DFT results

formula & symmetry & case & method & remark & result \\
\hline
Ru3CoRh2Al6 & Cmmm & substitutional platinum on the cobalt site (Pt(Co)), 1-in-4 replacement & r2SCAN & - & substitutional energy -1.60 eV \\
BeLa3CrS7 & P63 & neutral sulfur vacancy (V(S)) (site 2 of 3), 24-atom supercell & r2SCAN+rVV10 & not the ground state & total magnetic moment per cell 8 μ_B; largest local magnetic moment (spin contribution) 3.383 μ_B \\
TaNb5Ga2N2 & Amm2 & - & PBEsol & - & formation energy -0.80 eV/atom \\
Cs2LiSb & Cmcm & (010) surface, 8.7 Å film & HSE06 & - & electron affinity (EA) 0.98 eV \\
Hg2ZnS3 & Cmc21 & (100) face, 12.1 Å thick & HSE06 & - & calculated band-gap energy 1.95 eV \\
RuRh & P-3m1 & - & r2SCAN+SOC & doubtful: it includes the strain energy of another functional's geometry & formation energy -0.01 eV/atom \\
Nb6Fe7 & R-3m & - & r2SCAN & - & D(E) averaged from about 0.4 eV below to about 0.4 eV above E_F 0.913 states/eV per atom; electron spin polarization in an energy window around E_F 10.81 %; largest local magnetic moment (spin contribution) 2.725 μ_B \\
LiAlSi2O6 & C222 & - & PBEsol & - & calculated largest spacing between adjacent energy levels near the Fermi level 4.933 eV; calculated highest occupied to lowest unoccupied eigenvalue gap 4.933 eV \\